{"formula": "hexagonal MoP", "sg": "P-6m2", "case": "substitutional titanium on the molybdenum site", "xc": "RPBE on r2SCAN geometries", "remark": "not checked against measurements", "Ti impurity formation energy, referenced to bulk Ti and bulk Mo [eV]": -0.87}
{"formula": "the gas-phase protolysis MoH2(EtCp)2 + CH3OH → MoH2(CH3O)(EtCp) + EtCpH", "case": "EtCpH: 1-ethylcyclopentadiene", "xc": "transition-state theory with Eckart tunneling on ωB97M-V//ωB97X-D3(BJ)", "remark": "this method missed its lab check on rates; part of the path wasn't followed, so the barrier may be higher", "log₁₀[k∞(100 °C)/(cm³ molec⁻¹ s⁻¹)]": -38.5, "log₁₀[k∞(200 °C)/(cm³ molec⁻¹ s⁻¹)]": -33.7, "log₁₀[k∞(300 °C)/(cm³ molec⁻¹ s⁻¹)]": -30.5, "log₁₀[k∞(400 °C)/(cm³ molec⁻¹ s⁻¹)]": -28.2}
{"formula": "Cu segregated to the coincidence interface between Rh(111) and TiN(001)", "case": "area per solute 1.00 nm², supercell with 16:11 surface cells, rotation angle 4.3°, in-plane strains in TiN of 2.4% and -0.8%", "xc": "r2SCAN meta-GGA", "remark": "not checked against measurements; an idealized interface, with no sites tried inside the TiN; the host has moments that may be an artifact; may not be fully relaxed", "ΔE_seg (free surface) for a solute moving from a bulk Rh substitutional site onto the TiN fracture surface, negative if bound [eV]": 1.90}
{"formula": "gas-phase dissociative electron attachment e⁻ + Si(iBu)F3 → Si(iBu)F2 + F⁻", "xc": "CCSD(T)//ωB97X-D3(BJ)", "remark": "not checked against measurements", "thermochemical onset at 0 K [eV]": 3.78}
{"formula": "the transition state of the gas-phase ligand exchange Si(CH3)4 + SiH3N(CH3)2 → Si(CH3)3(N(CH3)2) + SiH3CH3", "case": "singlet path", "xc": "ωB97X-D3(BJ)", "imag. freq. (abs. value) [cm⁻¹]": 230, "q_Hirshfeld (first reactant fragment) [e]": -0.20}
{"formula": "orthorhombic IrSi", "sg": "Pnma", "case": "vacancy-assisted manganese migration, Ir-substitutional, in a pair with V_Ir, axes chosen so that c > a > b", "xc": "r2SCAN meta-GGA", "Bader charge on Mn in the most stable configuration [e]": 0.69, "magnetic moment of the manganese atom in the minimum-energy configuration [μ_B]": 3.29, "relaxation volume in the lowest-energy state [Å³]": -3.9, "shortest Mn-Si distance in the lowest-energy state [Å]": 2.46, "shortest Mn-Ir distance in the lowest-energy state [Å]": 2.75}
{"formula": "amorphous In-Ga-Zn-O (In:Ga:Zn = 2:1:3)", "case": "O atom (neighbours Ga at 1.88 Å (which has 4 O), Ga at 1.90 Å (5 O), Zn at 1.96 Å (4 O)), melt-quench model no. 3, without defects, 1 eV smearing, energy calibration from the experimental ZnO peak position", "xc": "r2SCAN with a full core hole", "remark": "such values missed their lab check; a learned potential made the glass", "O K-edge XANES onset energy at σ = 0.25 Mb [eV]": 532.22, "centre of gravity of the oxygen K-edge X-ray absorption spectrum over 528–548 eV [eV]": 538.81, "location of the 1st of 2 maxima in the O K-edge absorption cross-section [eV]": 534.5, "position of the 2nd of 2 oxygen K-edge absorption peaks [eV]": 538.3}
{"formula": "amorphous InGaZnO4 with a low mass density of 5.24 g cm⁻³", "case": "O atom (of those within 4 Å) whose 1s level changes most at an O vacancy (charge +2)", "xc": "r2SCAN with a full core hole", "remark": "such values missed their lab check; a learned potential made the glass; some sites aren't minima in HSE06; most sites include a lasting rearrangement of the glass", "chemical shift of the O K-edge NEXAFS onset from the same atom's defect-free value, mean across the 3 sites with 1 Ga and 2 Zn in the first coordination shell [eV]": -0.65, "chemical shift of the O K-edge NEXAFS onset from the same atom's defect-free value, mean across the 3 sites with 2 In and 1 Ga in the first coordination shell [eV]": -0.15, "mean change in the O K-edge absorption threshold of each atom on introducing the defect, over the 3 O atoms bonded to 2 In, 1 Ga and 1 Zn [eV]": -0.16, "chemical shift of the O K-edge NEXAFS onset from the same atom's defect-free value, mean across the 4 sites with 2 In and 1 Zn in the first coordination shell [eV]": -0.28, "chemical shift of the O K-edge NEXAFS onset from the same atom's defect-free value, mean across the 3 sites with 2 In and 2 Zn in the first coordination shell [eV]": 0.29, "mean change in the O K-edge absorption threshold of each atom on introducing the defect, over the 5 O atoms bonded to 1 In, 1 Ga and 1 Zn [eV]": 0.08}